DFT results

AgCd2InSe4 (Cm) was studied in r2SCAN+rVV10, where its incompressibility equals 50 GPa. Gd2Ni2Cl (P63/mmc) was studied in r2SCAN+rVV10, where its incompressibility equals 60 GPa. Within r2SCAN, YZrFe4 (F-43m) is found to have an incompressibility of 118 GPa. Within r2SCAN+rVV10, Rb2CuTaTe4 (Fddd) is found to have an incompressibility of 18 GPa. La3Ga5GeO14 (P3) was studied in r2SCAN, where its incompressibility equals 145 GPa. Within r2SCAN, LaYAl4 (F-43m) is found to have an incompressibility of 75 GPa. Li2Mg3Ti6O16 (P21) was studied in r2SCAN, where its incompressibility equals 125 GPa. TaCoGe (Pnma) was studied in PBEsol, where its incompressibility equals 235 GPa. olivine-type Cd2GeO4 (Pnma) was studied in r2SCAN, where its incompressibility equals 116 GPa. Within r2SCAN, Ca4MgPb3 (Im-3m) is found to have an incompressibility of 34 GPa. ZrTa3B4 (Pmm2) was studied in r2SCAN, where its incompressibility equals 262 GPa. Within r2SCAN+rVV10, inverse perovskite Sr3GeO (Pnma) is found to have an incompressibility of 51 GPa. Within r2SCAN+rVV10, ordered Sc0.125Al0.875N (Cm) is found to have an incompressibility of 201 GPa. CaTh2Bi3 (Immm) was studied in r2SCAN+rVV10, where its incompressibility equals 61 GPa. Fe5SiB2 (I4/mcm) was studied in r2SCAN, where its incompressibility equals 204 GPa. Pr2Cd5 (Ibam) was studied in r2SCAN, where its incompressibility equals 57 GPa.